Computed values

C2BiSbO6 [R3m]
functional: MACE-MPA-0+D3(BJ) (machine-learned potential)
remark: doubtful: the cell and its end members may not have kept one structure
energy of mixing ΔE_mix (reference states: CBiO3 and CSbO3, both in space group R-3m): 4.043 meV per atom